Computed values

- zincblende GaAs in #216, boron-copper pair (B<sub>Ga</sub>–Cu<sub>Ga</sub>), charge -2, Cs symmetry, local vibrational mode: the 3rd highest of 3: r2SCAN ω<sub>harm</sub> 467 cm⁻¹, harmonic frequency calculated in the 64-atom host supercell with one k-point 459 cm⁻¹, harmonic LVM frequency for ¹⁰B instead of ¹¹B at the defect B site 488 cm⁻¹
- amorphous Ga-Zn mixed oxide with a molar Ga-to-Zn ratio of 5:1, O atom (bonded to 2 Ga and 1 Zn at 1.83 to 1.94 Å), defect-free, quenched sample 3: r²SCAN with semicore states (remark: such values missed their lab check; a learned potential made the glass) ¹⁷O quadrupolar coupling constant C_Q 5.65 MHz
- layered hexagonal AlN co-doped with 16.7 cat% Zn and 16.7 cat% Si, held flat, clamped to the wurtzite phase's (0001) plane at +1% biaxial strain, one quasi-random Al32Zn8Si8N48 cell: LDA (remark: not checked against measurements) ΔE relative to the wurtzite film 415.9 meV per formula unit
- Ga<sub>2</sub>O<sub>3</sub> (amorphous), Ga atom (with a share of the trapped electrons; neighbours O at 1.92, 2.03, 2.10 and 2.14 Å; nearest metal Ga at 2.52 Å; 2.58 Å from the defect) at an O vacancy holding one H (charge -1; as H on metal; the missing O was bonded to 3 Ga; nearest metals Ga at 2.0 Å, Ga at 2.0 Å, Ga at 2.6 Å, Ga at 2.7 Å and Ga at 3.0 Å): LAK on r²SCAN geometries (remark: such values missed their lab check; a learned potential made the glass; metals trap two of the electrons; the sign means little, as η is near 1) C_Q(⁷¹Ga) 27.1 MHz, electric-field-gradient (EFG) asymmetry η 0.92
- reaction of WO(NH<sub>2</sub>)<sub>2</sub>F<sub>2</sub> with NH<sub>3</sub> to form WO(NH<sub>2</sub>)<sub>3</sub>F and HF in the gas phase: CCSD(T)//ωB97X-D3(BJ) (remark: the same calculation in ωB97M-V missed its lab check on transition metals' reaction enthalpies) heat of reaction ΔH at 298 K 36.3 kJ mol⁻¹
- Hf2=O• dangling bond near the a-HfO<sub>2</sub>/1L MoS<sub>2</sub> interface, 1.2 Å into the amorphous HfO2 from interface 1, total charge 0, reaction: O-H → bare O + H on a nearby anion: RPBE (remark: one path at one site in one model; not checked against measurements) activation energy of the forward reaction 0.74 eV
- gas-phase ion-pair formation e⁻ + S(NEt2)2 → S(NEt2)⁻ + NEt2⁺ (rearranged) + e⁻: r²SCAN-D4//ωB97X-D3(BJ) (remark: not checked against measurements) 0 K thermochemical threshold energy 5.80 eV
- monoclinic HfO<sub>2</sub>, tin-hydrogen pair (Sn<sub>Hf</sub>–H<sub>i</sub>), net spin 1 μB at charge -2 and 0 μB at charge -3: r2SCAN (remark: one charge is never the lowest (negative U); the pair isn't bound at some charges; the host also self-traps holes; such energies were too low in their lab check) vertical photoluminescence energy for hole capture at charge -3 2.50 eV
- cubic BN in #216, chromium dopant on a boron site (Cr<sub>B</sub>), charge +1, spin 1, about Td symmetry, nucleus: Cr with 4 N at 1.77 Å, part of the defect and with the most spin: r²SCAN on HSE06 geometries (remark: not checked against measurements) C<sub>Q</sub>(⁵³Cr) 0.00 MHz
- amorphous InGaZnO4 of low density (4.75 g/cm³), O atom (neighbours Zn at 1.91 Å (which has 4 O), Ga at 1.92 Å (4 O), In at 2.11 Å (3 O); 2.08 Å from the defect) at an O vacancy with one H 4.1 Å away (charge 0; as H on metal; the missing O was bonded to 1 In and 2 Ga; the metals nearest to the vacant site are In at 1.7 Å, Ga at 2.3 Å, Zn at 2.3 Å, Zn at 3.8 Å and Ga at 3.8 Å): HSE06 on r²SCAN geometries (remark: not checked against measurements; a learned potential made the glass; this form is never the stable one in HSE06) ¹⁷O isotropic hfcc -81.0 MHz, principal value of A(¹⁷O) with the smallest magnitude -67.0 MHz, intermediate-magnitude ¹⁷O A-tensor principal component -67.0 MHz, principal ¹⁷O HFCC (largest in magnitude) -110 MHz
- rutile GeO<sub>2</sub> in #136, aluminum-silicon pair (Al<sub>Ge</sub>–Si<sub>Ge</sub>), charge 0, spin 1/2, about Cs symmetry, nucleus: O with 1 Si at 1.78 Å and 2 Ge at 1.89 to 1.95 Å, 2.54 Å from the atom with the most spin, mean of 2 alike: DD-PBE0 on HSE06 geometries ¹⁷O Fermi contact term -3.20 MHz, axial component of the ¹⁷O hyperfine tensor, (A∥ − A<sub>iso</sub>)/2 -5.49 MHz, C<sub>Q</sub>(¹⁷O) 6.95 MHz, Voronoi spin population of the atom 0.028 electrons
- 2H-MoS<sub>2</sub> (P63/mmc) doped on the Mo site to Zr/(Zr + Mo) = 12.5% (2.3×10²¹ cm⁻³), bulk layered crystal, periodic array of neutral dopants, at the undoped r2SCAN+rVV10 lattice, no spin-orbit coupling: LAK on r²SCAN+rVV10 geometries (remark: not checked against measurements) dopant-induced VB edge shift (host-core reference) 0.337 eV, VBM spectral weight 81 %, VBM weight on Zr 7.1 %, CBM shift upon doping, with host-core alignment 0.117 eV, Bloch spectral weight of the CB edge 86 %, Zr share of the CB edge 0.9 %
- germanium on the hafnium site near the interface of a-HfO<sub>2</sub> on a-SiO<sub>2</sub>, 0.1 Å into the amorphous HfO2 from interface 2, at a site bonded to 7 O: HSE06 (remark: one site in one model; a metastable level; this method missed its lab check) (0/-1) charge transition level above the a-HfO<sub>2</sub> VBM 3.61 eV, conduction band minimum of amorphous HfO<sub>2</sub> minus the (0/-1) charge transition level 1.95 eV, (0/-1) charge transition level above the a-SiO<sub>2</sub> VBM 4.07 eV, conduction band minimum of amorphous SiO<sub>2</sub> minus the (0/-1) charge transition level 3.40 eV
- subsurface interstitial O under the Pd(111) surface, the most weakly bound atom of an adsorbed layer of 10.1 O atoms/nm² (6 per cell), with the others left on the surface, most stable site 2.15 to 4.3 Å deep: RPBE on rescaled rev-vdW-DF2 geometries (remark: the same calculation in rev-vdW-DF2 missed its lab check on pure metals) ΔE relative to on-surface O 0.63 eV
- alpha-Al<sub>2</sub>O<sub>3</sub>, rhenium dopant on an aluminum site (Re<sub>Al</sub>), charge +2, spin 1, about C1 symmetry, nucleus: O with 1 Re at 1.90 Å and 3 Al at 1.90 to 2.11 Å, 1.9 Å from the atom with the most spin: DD-PBE0 on HSE06 geometries (remark: the sign means little, as η is near 1) C<sub>Q</sub>(¹⁷O) 3.08 MHz
- HfZrO4 in Pc, Co on Hf's site, polar orthorhombic phase, Hf and Zr in alternate (001) planes, charge 0, spin 5/2, about C1 symmetry, nucleus: Hf with 7 O at 2.01 to 2.35 Å, 3.97 Å from the atom with the most spin: r²SCAN on HSE06 geometries (remark: a lower, rearranged state exists) Voronoi spin population of the atom -0.007 electrons